crystal, symmetry, case, theory, result, expt.
orthorhombic LiBaPuSe₃, No. 63, -, r2SCAN+rVV10, energy above hull 0.0 meV/atom; cohesive energy 4.59 eV/atom; density 6.37 g/cm³; formation energy with spin-orbit coupling -1.970 eV/atom, -
rhombohedral Li₂CdCoF₆, No. 146, -, r2SCAN+U, energy above hull 39 meV/atom; density 4.49 g/cm³, -
monoclinic Ag₂CuSnSe₃S, No. 8, -, r2SCAN+rVV10, width of hyperbolic range 0.07 eV; mean interband ε2 from 800 to 2500 nm 6.2, -
tetragonal NbPd₃Pt₄, No. 139, -, r2SCAN, reflectance (450 nm) 59 %; reflectance (550 nm) 66 %; reflectance (633 nm) 67 %; reflectance (650 nm) 67 %, -
monoclinic CaSeO₄ (calcium selenate), No. 14, -, r2SCAN, field gradient Vzz (Ca) -1.41 ×10²¹ V/m²; field gradient's asymmetry (Ca) 0.93; quadrupole coupling size (Ca) 1.39 MHz; highest NQR line (Ca) 0.271 MHz; field gradient Vzz (Se) 2.86 ×10²¹ V/m²; field gradient's asymmetry (Se) 0.19, -
Cs2BaZnBi2, Pmc21, -, r2SCAN+rVV10, quadrupole coupling size (Zn) 28.8 MHz; highest NQR line (Zn) 8.61 MHz, -
orthorhombic Hf₃Zr₆O, No. 36, -, r2SCAN, states at the Fermi level per eV per atom of its element (Hf 5d) 0.47; states at the Fermi level per eV per atom of its element (Zr 4d) 0.54; states at the Fermi level per eV per atom of its element (O 2p) 0.020, -
orthorhombic Sc₂RhIrIn₄, No. 38, 193Ir Mössbauer spectroscopy, r2SCAN, isomer shift against Ir metal (Ir) 0.47 mm/s, -
tetragonal Fr₂PuO₅, No. 123, -, r2SCAN+rVV10, nearest neighbours (Pu–O) 1.87 Å; nearest neighbours (Fr–O) 3.26 Å, -
orthorhombic Cr₂N (dichromium nitride), No. 60, -, r2SCAN, bulk modulus 157 GPa, Cr2N (P-31m): bulk modulus = 275 GPa
triclinic HgAl₂Te₃S, No. 1, -, r2SCAN+rVV10, electron mass (at 13° from [110]) 0.19 m_e; electron mass (at 16° from [1−10]) 0.22 m_e; electron mass (at 11° from the normal to the ab plane) 0.34 m_e, -
triclinic NaLiB₂N₂H₁₀, No. 2, -, r2SCAN+rVV10, quadrupole coupling size (Li) 0.207 MHz; highest NQR line (Li) 0.106 MHz, -
LaPt2Al3, P6/mmm, -, r2SCAN, field gradient Vzz (La) 13.8 ×10²¹ V/m²; field gradient's asymmetry (La) 0.00; quadrupole coupling size (La) 68.6 MHz; highest NQR line (La) 14.7 MHz; field gradient Vzz (Al) -2.01 ×10²¹ V/m²; field gradient's asymmetry (Al) 0.43, -
trigonal Cs₃AgCd₂F₉, No. 164, -, r2SCAN, field gradient Vzz (Ag) 0.13 ×10²¹ V/m²; field gradient's asymmetry (Ag) 0.00; field gradient Vzz (Cd) -0.32 ×10²¹ V/m²; field gradient's asymmetry (Cd) 0.00, -
hexagonal EuPdP, No. 194, -, r2SCAN, absorption of a small sphere in water (400 to 700 nm) 28 μm²/μm³; absorption of a small sphere in water (700 to 1350 nm) 6.6 μm²/μm³, -
WRh3Ir2, Pmmn, 193Ir Mössbauer spectrum, r2SCAN, isomer shift against Ir metal (Ir) 0.61 mm/s, -
antimonselite (antimony selenide), -, -, HSE06, calculated band gap 0.9 eV, band gap = 1.2 eV (300 K)
orthorhombic Ba₃Mg₃In₈, No. 71, -, r2SCAN, shear modulus 26.3 GPa; Young's modulus 64.2 GPa; Poisson ratio 0.22; density 5.69 g/cm³; hydrostatic bulk modulus 38.1 GPa; universal anisotropy index 0.53, -
Bi3Te, Pmmn, -, r2SCAN+rVV10, unscreened plasma energy of free electrons 9.33 eV; least unscreened plasma energy over polarisations 8.78 eV; lowest plasmon 5.37 eV; plasmonic quality −ε1/ε2 at 633 nm 4.1; sunlight absorbed by an opaque piece 8 %; daylight through a 10 nm film 24 %, -
Cs2CdCrBr6, I4/mmm, -, HSE06, calculated band gap 1.8 eV, -
tetragonal LaRh₅SbP₂, No. 123, -, r2SCAN, nearest neighbours (Rh–P) 2.27 Å; nearest neighbours (Rh–Sb) 2.66 Å; nearest neighbours (La–Rh) 2.85 Å, -
monoclinic LiCdInSe₃, No. 8, -, r2SCAN+rVV10, nearest neighbours (Li–Se) 2.48 Å; nearest neighbours (In–Se) 2.54 Å; nearest neighbours (Cd–Se) 2.61 Å, -
cubic Tm₃Ni₆Si₂, No. 229, -, r2SCAN, mean Bader basin volume (Tm) 15.5 Å³; mean Bader basin volume (Ni) 13.3 Å³; mean Bader basin volume (Si) 16.2 Å³, -
trigonal Rb₃Hg₂ZnF₉, No. 164, -, r2SCAN, "electrons per atom (filled shells, Rb 4p) 6.0; band centre from the valence band top (filled shells, Rb 4p) -8.73 eV; electrons per atom (filled shells, Hg 5d) 9.9; band centre from the valence band top (filled shells, Hg 5d) -4.40 eV; electrons per atom (filled shells, Zn 3d) 9.9; band centre from the valence band top (filled shells, Zn 3d) -3.53 eV", -